Calculated properties

r2SCAN with HSE06 band edges run on CoSi2 on Si(110), with segregated Ag (remark: this method failed its lab check) finished: n-type SBH = 0.50 eV, p-type SBH = 0.62 eV
r2SCAN+rVV10 with HSE06 band edges run on LaB₆(111)/ZnGa₂O₄(111) (remark: this method failed a lab check: a barrier's change between two metals on one substrate) finished: n-type SBH = -0.31 eV, p-type SBH = 4.73 eV
r2SCAN with HSE06 band edges run on AuCu/InGaP₂(001) (remark: this method failed its lab check) finished: n-type SBH = 0.95 eV, p-type SBH = 0.79 eV
r2SCAN+rVV10 with HSE06 band edges run on monolayer SnO on Mo(111) (remark: this method failed a lab check: a barrier's change between two contacts, against spectra) finished: n-type SBH = 1.764 eV, p-type SBH = 2.224 eV
r2SCAN+rVV10 with HSE06 band edges run on Sb(0001)/HfO₂(110) (polar orthorhombic hafnia structure) finished: n-type SBH = 3.43 eV
r2SCAN with HSE06 band edges run on Nb/diamond(111) (remark: this method failed its lab check) finished: n-type SBH = 4.15 eV, p-type SBH = 1.14 eV
r2SCAN+rVV10 with HSE06 band edges run on Nb(110) on CaF2(111) (fluorite structure) finished: n-type SBH = 2.81 eV
r2SCAN with HSE06 band edges run on TaNi₂/6H-SiC(0001) (remark: this method failed its lab check) finished: n-type SBH = 1.31 eV, p-type SBH = 1.60 eV
r2SCAN with HSE06 band edges run on VN on BAs(001) (remark: this method failed a lab check: a barrier's change between two contacts on one III–V crystal; this method failed a lab check: a barrier's change between two nitrides or other such compounds on Si or Ge) finished: n-type SBH = 1.34 eV, p-type SBH = 0.42 eV
r2SCAN with hybrid band edges run on Si₀.₉Zr₀.₁O₂/1L-WS₂ heterojunction (remark: a learned potential made the glass; this method failed its lab check) finished: CBO (Si₀.₉Zr₀.₁O₂ relative to WS₂) = 2.799 eV, VBO (barrier for holes) = 4.501 eV
r2SCAN+rVV10 with HSE06 band edges run on Pd(001)/La-terminated La₂SiO₅(010) (X1 oxyorthosilicate type) finished: n-type SBH = 3.17 eV
r2SCAN with hybrid band edges run on Zr₀.₆Si₀.₄O₂/4H-SiC heterojunction (remark: a learned potential made the glass; this method failed a lab check: barrier for electrons) finished: CBO (Zr₀.₆Si₀.₄O₂ relative to 4H-SiC) = 1.021 eV